LAK on r²SCAN geometries run on low-density amorphous InGaZnO4 (4.75 g/cm³), O atom (bonded to 1 Ga and 2 Zn at 1.81 to 1.92 Å) (the lower in coupling of 2 such), non-defective cell, melt-quench realization 4 (remark: such values missed their lab check; a learned potential made the glass) finished: ¹⁷O C_Q = 3.59 MHz
rev-vdW-DF2//r²SCAN+rVV10 run on initially clean Ru(0001) after adsorption of 1.3 O atoms per nm², reaction 1/2 O2(g) → O(surface), 0.76 nm² slab cell (remark: r2SCAN+rVV10 missed its lab check) finished: mean differential reaction energy over the range from zero to this coverage = -3.12 eV
ωB97M-V/SMD//B3LYP-D4 run on the aqueous cleavage of the Si-O bond of Si(NHSiH3)(OSiH3)(OH)-OSiH3 (a cluster model of silicon oxynitride) by water, 3 further explicit waters, in pure water, associative path (remark: this method missed its lab check) finished: Gibbs free energy of activation ΔG‡ at 25 °C for the greatest climb from the reactants or any previously reached minimum = 82.7 kJ/mol, log10 of the per-bond transition state theory rate in s⁻¹ at 25 °C in pure H2O = -1.7
detailed balance with unit sticking on rev-vdW-DF2 run on AlI3 adsorbed on Al/Ni-terminated NiAl(110) (remark: this method missed its lab check on binding energies) finished: base-10 logarithm of the desorption rate constant in s⁻¹ at 200 °C = -4.2, base-10 logarithm of the desorption rate constant in s⁻¹ at 300 °C = -0.6, base-10 logarithm of the desorption rate constant in s⁻¹ at 400 °C = 1.9
LAK on r²SCAN geometries run on amorphous In-Ga oxide (In:Ga = 1:5), O atom (neighbours Ga at 1.89 Å (which has 4 O), Ga at 1.95 Å (3 O), Ga at 2.02 Å (5 O); 2.61 Å from the defect) at an O vacancy (charge +1; the missing O was bonded to 3 Ga; nearest metals Ga at 1.8 Å, Ga at 2.2 Å, Ga at 2.2 Å, Ga at 2.7 Å and Ga at 3.4 Å) (remark: a learned potential made the glass; this form is never the stable one in HSE06) finished: spin-up minus spin-down s-electron count in the atomic PAW sphere = 0.008 electrons, p contribution to the atom's net spin in its projector augmented-wave (PAW) sphere = 0.050 electrons
transition-state theory on r²SCAN+rVV10 run on bare Cu(111) slab, reaction [C4H10N]* + HfCp(NMe2)3 → NMe2* + [C4H10N]Hf(C5H5)(NMe2)2 (HfCp(NMe2)3 = (cyclopentadienyl)tris(dimethylamido)hafnium) at a full inhibitor layer of butylamine (bound by BuNH2 → C4H10N* + ½ H2; 6.1 per nm²), less one molecule per cell,, 10 Pa gas pressure, 1.48 nm² cell (remark: not checked against measurements; a higher saddle may lie on the way; an inhibitor lifts off the surface, over an unknown barrier; from a constrained structure, not a true saddle; includes a rearrangement of the surface; the top may be a constrained point on the way into the layer; with estimated vibrations) finished: log10 of the net rate per site in s⁻¹ at 150 °C, ignoring competing reactions = -26.5, log10 of the net rate per site in s⁻¹ at 250 °C, ignoring competing reactions = -21.9, log10 of the net rate per site in s⁻¹ at 350 °C, ignoring competing reactions = -18.8
RPBE run on Ni on V(110) in pseudomorphic registry (remark: the same calculation in r2SCAN+rVV10 missed its lab check on wetting) finished: formation energy per atom of monolayer 1 relative to the unstrained bulk metal (negative = wetting) = -0.50 eV, ΔE_f (ML 2) per atom vs. unstrained bulk metal = 0.31 eV, ΔE_f (ML 3) per atom vs. unstrained bulk metal = 0.15 eV, change in surface energy on adding the first monolayer, relative to the bulk metal = -1.25 J m⁻², E_b per atom at 1 ML vs. free atoms (positive = bound) = 4.64 eV, energy per atom to bury the first monolayer beneath the top substrate layer = 0.51 eV
DFT-PBEsol run on Sc-substituted wurtzite GaN (33.3% cation-site substitution), uniform switching path through layered-hexagonal, (0001) film, ε_biax = -2%, one quasirandom Ga32Sc16N48 cell (remark: the same calculation in r2SCAN+rVV10 missed its lab check; real films switch at far lower fields) finished: theoretical intrinsic coercivity from the steepest slope of the polarization-reversal path, forward = 31.7 MV/cm, ideal coercive field from the steepest point of the switching energy profile, backward = 31.8 MV/cm